DFT results

FeCo (space group P-6m2), -1.5% (0001) biaxial strain, out-of-plane dimension fixed | DFT (PBE) | lowest optical phonon at the zone centre (negative if imaginary): 60.96 cm⁻¹
InBGaAl2As5 (space group R3m) | DFT (PBEsol) | lowest optical phonon at the zone centre (negative if imaginary): 37.14 cm⁻¹
PbCs2O3 (space group Cmc2_1) | DFT (PBEsol) | lowest optical phonon at the zone centre (negative if imaginary): 43.33 cm⁻¹ | mean electronic relative permittivity: 4.077 | long-wavelength refractive index (mean over directions): 2.019
ordered Sn0.375Si0.625 (space group Pmm2) | DFT (PBEsol) | lowest optical phonon at the zone centre (negative if imaginary): 39.41 cm⁻¹